{"compound": "Ir₂RhAl₈ (001) surface", "space_group": "No. 71", "system": "11.4 Å thick layer", "method": "DFT (r2SCAN)", "density of states within about 0.2 eV of the Fermi level [states/eV per atom]": 0.306}